Relaxed structures from a DFT study of one Cs atom on free-standing pristine monolayer InSe

They can include metastable forms and reference structures, such as a clean host or a free molecule. Learned potentials proposed many of the starting structures, and made any amorphous part.

A slab (CsIn32Se32, net moment 1 μB), relaxed in r2SCAN+rVV10:
65
Lattice="16.0297 0 0 -8.0149 13.8821 0 0 0 19" pbc="T T F"
Se 2.015 1.165 5.506
Se 6.02 1.153 5.545
Se 10.007 1.153 5.545
Se 14.012 1.165 5.506
Se 4.007 4.639 5.545
Se 12.018 4.639 5.544
Se -0.002 4.652 5.525
Se 6.001 8.092 5.544
Se 10.025 8.092 5.544
Se -3.987 11.557 5.526
Se 3.984 11.557 5.526
Se 8.014 11.555 5.507
Se 8.012 4.628 5.563
Se -2.002 8.1 5.556
Se 1.999 8.1 5.556
Se -0.001 11.566 5.556
In -0.001 2.322 6.743
In -6.004 12.722 6.745
In 6.002 12.722 6.745
In 4.013 2.318 6.79
In 8.013 2.313 6.83
In 12.014 2.318 6.79
In -2.005 5.786 6.82
In 2.001 5.786 6.821
In 6.009 5.786 6.829
In 10.017 5.786 6.829
In 8.013 9.247 6.79
In -4.008 9.254 6.821
In -0.002 9.256 6.831
In 4.004 9.255 6.82
In -2.003 12.724 6.822
In 2 12.724 6.822
In -0.002 2.35 9.53
In -5.982 12.708 9.531
In 5.978 12.708 9.531
In 4.063 2.346 9.583
In 8.014 2.317 9.624
In 11.965 2.346 9.582
In -2.009 5.789 9.614
In 2.005 5.788 9.615
In 6.01 5.784 9.624
In 10.015 5.784 9.624
In -4.006 9.25 9.615
In 4.004 9.25 9.615
In 8.014 9.189 9.583
In -0.001 9.255 9.623
In -1.999 12.726 9.617
In 1.997 12.726 9.617
Se 2.009 1.161 10.807
Se 14.019 1.161 10.808
Se 8.013 11.561 10.807
Se 6.008 1.156 10.903
Se 10.019 1.156 10.903
Se -0.002 4.611 10.888
Se 4.003 4.626 10.903
Se 8.013 4.628 10.905
Se 12.022 4.627 10.902
Se -2.006 8.097 10.902
Se 2.004 8.097 10.901
Se 6.01 8.101 10.903
Se 10.017 8.1 10.903
Se -4.024 11.577 10.888
Se -0.001 11.57 10.903
Se 4.02 11.577 10.889
Cs 0.002 -0.001 13.494

A slab (CsIn32Se32, net moment 1 μB), relaxed in r2SCAN+rVV10:
65
Lattice="16.0297 0 0 -8.0149 13.8821 0 0 0 19" pbc="T T F"
Se 1.958 1.183 5.509
Se 5.991 1.183 5.503
Se 9.996 1.172 5.543
Se 13.984 1.171 5.542
Se -0.033 4.657 5.542
Se 3.975 4.67 5.523
Se 7.984 4.656 5.543
Se -2.028 8.109 5.542
Se 9.978 8.11 5.543
Se -4.04 11.573 5.503
Se -0.012 11.575 5.524
Se 7.961 11.574 5.522
Se 11.992 4.644 5.559
Se 1.974 8.117 5.554
Se 5.977 8.117 5.552
Se 3.976 11.584 5.554
In 3.976 2.341 6.743
In -6.051 12.738 6.743
In -2.029 12.74 6.742
In -0.042 2.338 6.79
In 7.989 2.336 6.788
In 11.99 2.33 6.827
In -2.035 5.803 6.827
In 1.972 5.804 6.82
In 5.978 5.805 6.819
In 9.987 5.802 6.826
In -4.04 9.266 6.788
In -0.031 9.272 6.818
In 3.976 9.272 6.828
In 7.98 9.272 6.818
In 1.973 12.742 6.818
In 5.979 12.742 6.819
In 3.977 2.37 9.53
In -6.075 12.723 9.529
In -2.006 12.727 9.529
In 11.99 2.334 9.622
In -0.09 2.365 9.583
In 8.037 2.363 9.582
In -2.038 5.8 9.622
In 1.968 5.806 9.614
In 5.982 5.807 9.614
In 9.99 5.8 9.621
In -4.04 9.21 9.581
In -0.031 9.267 9.613
In 3.976 9.272 9.619
In 7.979 9.268 9.613
In 1.977 12.744 9.613
In 5.974 12.744 9.614
Se 1.965 1.179 10.804
Se 5.984 1.179 10.809
Se -4.039 11.58 10.808
Se 9.984 1.174 10.9
Se 13.994 1.173 10.902
Se -0.031 4.646 10.902
Se 3.976 4.63 10.888
Se 7.981 4.644 10.899
Se 11.991 4.645 10.904
Se -2.037 8.118 10.9
Se 1.97 8.116 10.899
Se 5.98 8.115 10.9
Se 9.986 8.118 10.899
Se -0.047 11.595 10.884
Se 3.975 11.587 10.899
Se 7.997 11.594 10.888
Cs 3.971 0.016 13.497

A slab (CsIn32Se32, net moment 1 μB), relaxed in r2SCAN+rVV10:
65
Lattice="16.0297 0 0 -8.0149 13.8821 0 0 0 19" pbc="T T F"
Se -2.025 8.2 5.358
Se 2.022 8.2 5.358
Se 4.054 4.575 5.451
Se 8.013 4.622 5.511
Se 11.972 4.576 5.451
Se -0.002 4.67 5.478
Se 5.999 8.088 5.497
Se 10.027 8.088 5.498
Se -4.03 11.611 5.534
Se -0.002 11.617 5.514
Se 4.027 11.611 5.534
Se 1.986 1.206 5.569
Se 5.992 1.175 5.564
Se 10.035 1.175 5.564
Se 14.041 1.206 5.57
Se 8.013 11.596 5.559
In -2.062 5.871 6.588
In 2.058 5.871 6.588
In 8.013 9.247 6.743
In -3.998 9.273 6.75
In -0.002 9.258 6.693
In 3.994 9.273 6.75
In 8.013 2.32 6.808
In 5.999 5.766 6.767
In 10.028 5.766 6.767
In -2.012 12.739 6.81
In 2.008 12.739 6.81
In -6.017 12.786 6.819
In 6.014 12.786 6.819
In 3.979 2.32 6.854
In 12.047 2.32 6.854
In -0.001 2.42 6.993
In -2.1 5.815 9.355
In 2.096 5.814 9.354
In -3.979 9.219 9.542
In -0.002 9.221 9.49
In 3.976 9.219 9.542
In 8.013 9.151 9.516
In 8.013 2.29 9.587
In 5.998 5.735 9.559
In 10.028 5.735 9.559
In -2.009 12.715 9.595
In 2.005 12.715 9.595
In -5.996 12.791 9.603
In 5.993 12.792 9.603
In 3.937 2.274 9.657
In 12.089 2.274 9.657
Se -0.002 4.224 9.668
Se 3.948 4.645 10.836
Se 12.079 4.645 10.836
Se -1.965 8.025 10.795
Se 1.961 8.025 10.794
Se 5.993 8.064 10.818
Se 10.033 8.065 10.818
Se -4.008 11.511 10.841
Se -0.002 11.509 10.825
Se 4.005 11.511 10.841
Se 8.013 11.491 10.758
Se 6.019 1.145 10.871
Se 10.008 1.145 10.871
Se 8.013 4.616 10.854
Se 2.096 1.065 11.073
Se 13.931 1.066 11.073
In -0.001 2.882 12.05
Cs 8.012 13.386 13.642

A slab (CsIn32Se32, net moment 1 μB), relaxed in r2SCAN+rVV10:
65
Lattice="16.0297 0 0 -8.0149 13.8821 0 0 0 19" pbc="T T F"
Se 6.049 1.035 5.683
Se 10 1.036 5.698
Se 4.007 4.553 5.748
Se -3.961 11.429 5.687
Se 3.973 11.435 5.699
Se 8.013 11.431 5.662
Se 8.02 4.526 5.823
Se 12.033 4.544 5.761
Se -1.998 7.929 5.805
Se 2.007 7.934 5.803
Se 6.02 7.995 5.802
Se 10.017 7.993 5.803
Se 0.006 11.458 5.761
Se 1.953 1.079 5.956
Se 14.093 1.08 5.981
Se 0.006 4.373 5.985
In 4.08 2.215 6.991
In 8.02 2.17 7.026
In 11.964 2.213 7.019
In 0.003 9.138 6.998
In -3.986 9.158 7.019
In 3.994 9.159 7.022
In 8.018 9.195 7.045
In -5.996 12.545 6.96
In 6.005 12.546 6.984
In -2.014 12.632 6.999
In 2.022 12.632 7.01
In -1.989 5.616 7.101
In 2 5.62 7.096
In 5.991 5.676 7.063
In 10.047 5.675 7.067
In 0.02 2.111 7.64
In -6.017 12.647 9.728
In 4.094 2.245 9.758
In 8.013 2.195 9.826
In 11.938 2.239 9.787
In 5.999 5.705 9.849
In 0.001 9.199 9.767
In 4.073 9.249 9.814
In 8.016 9.227 9.841
In -4.072 9.251 9.811
In -2.02 12.657 9.798
In 2.02 12.656 9.808
In 6.014 12.653 9.753
In -2.006 5.611 9.889
In 2.008 5.615 9.885
In 10.035 5.705 9.852
Se 1.796 1.257 10.405
Se 14.208 1.242 10.485
Se 9.999 1.049 11.142
Se 6.016 1.051 11.131
Se 8.015 4.53 11.091
Se -2.025 8.045 11.058
Se 2.026 8.043 11.06
Se 6.02 8.038 11.115
Se 10.014 8.04 11.115
Se -4.026 11.54 11.11
Se -0.004 11.484 11.067
Se 4.021 11.53 11.121
Se 8.021 11.553 11.114
Se 4.036 4.512 11.164
Se 11.994 4.518 11.175
Se 0.003 4.696 11.328
In -0.001 6.981 13.089
Cs 0.042 1.589 13.338

A slab (CsIn32Se32, net moment 1 μB), relaxed in r2SCAN+rVV10:
65
Lattice="16.0297 0 0 -8.0149 13.8821 0 0 0 19" pbc="T T F"
In -0.001 2.185 5.344
Se -0.002 4.737 6.156
Se 2.17 0.98 6.277
Se 13.856 0.979 6.275
Se 6.015 1.088 6.34
Se 10.012 1.088 6.341
Se 4.029 4.542 6.314
Se 11.998 4.542 6.315
Se 8.014 4.552 6.311
Se -2.023 8.018 6.318
Se 2.021 8.018 6.318
Se 6.017 8.025 6.311
Se 10.01 8.025 6.312
Se -0.001 11.518 6.301
Se 8.013 11.491 6.35
Se -4.016 11.491 6.351
Se 4.013 11.491 6.352
In -0.001 9.195 7.532
In 8.013 2.242 7.604
In -2.028 5.69 7.568
In 2.026 5.69 7.568
In 6.026 5.718 7.593
In 10.002 5.718 7.593
In -4.017 9.177 7.586
In 4.015 9.177 7.586
In 8.014 9.171 7.608
In -2.005 12.655 7.609
In 2.002 12.655 7.61
In 4.047 2.263 7.664
In 11.981 2.262 7.664
In -6.024 12.606 7.682
In 6.022 12.608 7.682
Cs -0.005 2.277 9.118
In -0.001 9.24 10.306
In 8.013 2.244 10.38
In -1.987 5.676 10.372
In 1.984 5.676 10.371
In 6.013 5.713 10.378
In 10.013 5.713 10.379
In -4.083 9.226 10.366
In 4.08 9.226 10.366
In 8.013 9.203 10.396
In -2.008 12.66 10.399
In 2.005 12.66 10.399
In 3.956 2.176 10.471
In 12.071 2.176 10.472
In -6.006 12.742 10.491
In 6.003 12.743 10.491
Se 4.005 4.57 11.645
Se 12.021 4.57 11.645
Se -2.008 8.045 11.578
Se 2.005 8.044 11.578
Se 2.002 1.102 11.706
Se 6.042 1.083 11.672
Se 9.985 1.083 11.672
Se 14.023 1.102 11.709
Se -0.001 4.643 11.723
Se 8.013 4.562 11.658
Se 6.018 8.021 11.671
Se 10.009 8.021 11.67
Se -3.992 11.481 11.679
Se -0.002 11.483 11.667
Se 3.989 11.481 11.679
Se 8.014 11.489 11.68
In -0.001 6.805 13.656

A slab (CsIn32Se32, net moment 1 μB), relaxed in r2SCAN+rVV10:
65
Lattice="16.0297 0 0 -8.0149 13.8821 0 0 0 19" pbc="T T F"
In -0.001 2.314 5.471
Se 2.087 1.109 7.129
Se 13.939 1.108 7.129
Se -0.002 4.726 7.129
Se 6.032 1.159 7.193
Se 9.994 1.159 7.192
Se 4.022 4.637 7.178
Se 8.013 4.632 7.183
Se 12.004 4.637 7.178
Se -2.019 8.117 7.193
Se 2.015 8.117 7.193
Se 6.013 8.096 7.184
Se 10.013 8.096 7.183
Se -4 11.548 7.193
Se 3.996 11.548 7.192
Se -0.002 11.569 7.177
Se 8.013 11.55 7.178
In 3.996 2.303 8.413
In 12.031 2.303 8.413
In -1.99 5.781 8.413
In 1.987 5.781 8.413
In -6.008 12.74 8.413
In 6.005 12.74 8.413
In 8.013 2.324 8.468
In 6.017 5.789 8.463
In 10.009 5.789 8.462
In 8.013 9.246 8.462
In -4.018 9.25 8.468
In -0.002 9.259 8.456
In 4.014 9.251 8.468
In -2.002 12.724 8.456
In 1.999 12.724 8.456
Cs -0.002 2.314 9.74
In 4.032 2.344 11.222
In 8.013 2.324 11.244
In 11.994 2.344 11.221
In -2.045 5.793 11.222
In 2.041 5.793 11.222
In -4.018 9.25 11.244
In -0.002 9.259 11.241
In 4.014 9.25 11.244
In -6.026 12.688 11.222
In -2.003 12.724 11.241
In 1.999 12.724 11.241
In 6.022 12.687 11.221
In 6.025 5.794 11.251
In 10.001 5.794 11.251
In 8.013 9.237 11.251
Se 6.015 1.163 12.507
Se 10.011 1.163 12.507
Se 4.018 4.635 12.529
Se 8.013 4.63 12.538
Se 12.008 4.635 12.528
Se -2.014 8.101 12.507
Se 2.01 8.1 12.507
Se 6.011 8.097 12.538
Se 10.015 8.097 12.538
Se -4.011 11.561 12.507
Se -0.002 11.569 12.526
Se 4.008 11.561 12.507
Se 8.013 11.554 12.528
Se 2.163 1.064 12.603
Se 13.864 1.065 12.602
Se -0.002 4.814 12.603
In -0.002 2.314 13.529

A slab (CsIn32Se32, net moment 1 μB), relaxed in r2SCAN+rVV10:
65
Lattice="16.0297 0 0 -8.0149 13.8821 0 0 0 19" pbc="T T F"
Se 6.033 1.035 5.695
Se 9.985 1.033 5.686
Se 12.024 4.55 5.749
Se -3.971 11.432 5.697
Se 3.964 11.428 5.689
Se 8.016 11.43 5.663
Se 3.999 4.544 5.757
Se 8.012 4.524 5.823
Se -2.006 7.933 5.801
Se 2 7.931 5.803
Se 6.014 7.993 5.805
Se 10.011 7.994 5.804
Se -0.004 11.457 5.762
Se 1.938 1.079 5.979
Se 14.082 1.078 5.965
Se -0.004 4.37 5.986
In 4.068 2.212 7.014
In 8.012 2.168 7.025
In 11.952 2.214 6.997
In -0.002 9.137 6.998
In -3.992 9.157 7.022
In 3.987 9.157 7.021
In 8.013 9.194 7.048
In -6.003 12.544 6.98
In 5.997 12.543 6.966
In -2.021 12.631 7.008
In 2.016 12.631 7.001
In -1.999 5.619 7.095
In 1.991 5.617 7.098
In 5.984 5.674 7.066
In 10.04 5.674 7.064
In -0.013 2.11 7.649
In -6.014 12.647 9.749
In 6.014 12.644 9.734
In 4.092 2.239 9.782
In 8.016 2.194 9.825
In 11.936 2.242 9.764
In 10.032 5.702 9.85
In -4.072 9.246 9.815
In -0.001 9.196 9.767
In 4.07 9.247 9.813
In 8.013 9.226 9.845
In -2.021 12.654 9.806
In 2.02 12.655 9.8
In -2.01 5.612 9.883
In 2.008 5.611 9.886
In 5.995 5.702 9.852
Se 14.227 1.251 10.419
Se 1.817 1.24 10.468
Se 6.027 1.048 11.139
Se 10.011 1.049 11.133
Se 8.014 4.528 11.091
Se -2.024 8.04 11.062
Se 2.022 8.041 11.061
Se 6.016 8.037 11.116
Se 10.011 8.036 11.117
Se -4.022 11.528 11.12
Se 0.002 11.482 11.066
Se 4.024 11.534 11.114
Se 8.01 11.552 11.117
Se 4.035 4.516 11.173
Se 11.993 4.512 11.167
Se -0.002 4.682 11.315
In -0.001 6.958 13.085
Cs -0.027 1.572 13.337

A slab (CsIn32Se32, net moment 1 μB), relaxed in r2SCAN+rVV10:
65
Lattice="16.0297 0 0 -8.0149 13.8821 0 0 0 19" pbc="T T F"
In 0.035 7.066 5.684
Cs -0.79 1.517 5.824
Se -0.014 4.742 7.43
Se 4.082 4.587 7.521
Se 2.081 1.085 7.647
Se 6.189 1.073 7.64
Se -3.953 11.478 7.644
Se 8.063 4.543 7.736
Se 10.029 8.037 7.722
Se -1.999 8.073 7.75
Se 2.067 8.118 7.747
Se 6.031 8.081 7.717
Se 12.052 4.431 7.777
Se 0.117 11.536 7.764
Se 7.933 11.621 7.764
Se 10.261 1.109 7.895
Se 4.158 11.707 7.889
In 4.075 2.233 8.758
In 2.04 5.643 8.8
In -1.962 5.674 8.928
In 6.014 5.717 8.931
In -5.952 12.725 8.878
In -1.973 12.666 8.942
In 8.111 2.226 9.022
In 10.054 5.714 9.005
In 0.028 9.242 9.044
In 8.035 9.247 8.989
In -4.048 9.252 9.011
In 4.109 9.31 9.031
Se 14.65 1.516 9.238
In 2.063 12.688 9.162
In 12.046 2.347 9.425
In 6.137 12.685 9.397
In 3.979 2.247 11.538
In 1.972 5.599 11.584
In -0.369 2.005 11.659
In -2.112 5.686 11.717
In 5.965 5.684 11.724
In -6.055 12.527 11.658
In -2.049 12.631 11.74
In 7.953 2.194 11.82
In 9.998 5.691 11.807
In 3.951 9.138 11.827
In -4.027 9.166 11.803
In -0.043 9.153 11.818
In 7.986 9.187 11.795
In 1.96 12.631 11.961
In 11.825 2.235 12.179
In 5.922 12.491 12.154
Se 1.844 1.088 12.674
Se -0.079 4.365 12.748
Se 3.939 4.492 12.935
Se 5.864 1.074 12.986
Se 7.957 4.543 13.03
Se 1.941 7.86 12.968
Se -2.036 7.964 13.049
Se 5.985 7.978 13.034
Se 9.989 8.016 13.049
Se -4.046 11.492 13.034
Se -0.098 11.452 13.1
Se 11.989 4.653 13.21
Se 8.096 11.43 13.19
Se 9.805 1.022 13.316
Se 13.892 1.002 13.311
Se 3.857 11.341 13.292

A slab (CsIn32Se32, net moment 1 μB), relaxed in r2SCAN+rVV10:
65
Lattice="16.0297 0 0 -8.0149 13.8821 0 0 0 19" pbc="T T F"
Cs 0.032 1.607 5.66
In -0.012 7.007 5.909
Se -0.01 4.717 7.666
Se 4.023 4.532 7.835
Se 11.981 4.538 7.825
Se 6.002 1.071 7.869
Se 9.987 1.069 7.857
Se 8.001 4.55 7.909
Se -2.038 8.062 7.942
Se 2.012 8.062 7.941
Se 6.006 8.057 7.885
Se 10 8.06 7.885
Se -0.017 11.504 7.932
Se -4.04 11.56 7.889
Se 4.008 11.55 7.877
Se 8.007 11.572 7.887
Se 14.198 1.263 8.52
Se 1.78 1.278 8.598
In -2.018 5.629 9.109
In 1.992 5.633 9.113
In 10.021 5.724 9.147
In 8 2.215 9.174
In 4.08 2.265 9.242
In 11.925 2.259 9.212
In 5.984 5.724 9.152
In -0.013 9.219 9.232
In 8.003 9.247 9.16
In -4.085 9.271 9.187
In 4.059 9.27 9.185
In -2.033 12.677 9.202
In 2.007 12.677 9.191
In 5.999 12.673 9.248
In -6.03 12.667 9.273
In 0.005 2.131 11.355
In -2.001 5.633 11.897
In 1.986 5.637 11.902
In 5.977 5.696 11.938
In 10.033 5.696 11.933
In 4.067 2.234 12.009
In 8.005 2.19 11.974
In 11.95 2.232 11.98
In -4.001 9.178 11.98
In -0.01 9.158 12
In 3.982 9.179 11.976
In 8.004 9.215 11.956
In -6.01 12.563 12.04
In 5.992 12.565 12.017
In -2.029 12.652 12.001
In 2.008 12.651 11.99
Se 1.937 1.098 13.041
Se 14.079 1.1 13.018
Se -0.007 4.392 13.016
Se 8.006 4.545 13.176
Se 12.019 4.564 13.238
Se -2.013 7.948 13.192
Se 1.994 7.953 13.193
Se 6.006 8.015 13.198
Se 10.003 8.013 13.198
Se -0.008 11.478 13.238
Se 6.035 1.054 13.317
Se 9.985 1.056 13.302
Se 3.993 4.571 13.252
Se -3.975 11.448 13.314
Se 3.959 11.454 13.3
Se 8 11.451 13.34
